First-principles data

Compound & Case & Method & Remark & ε(+1/0) relative to the valence band maximum of bixbyite In$_2$O$_3$ [eV] \\
\hline
near-interfacial (V_O + N) defect in the a-Al$_2$O$_3$/bixbyite In$_2$O$_3$(001) heterostructure & at a depth of 1.9 Å in amorphous Al$_2$O$_3$ from interface 1 & DFT (r2SCAN) & one site in one model; the same calculation in HSE06 missed its lab check & 1.23 \\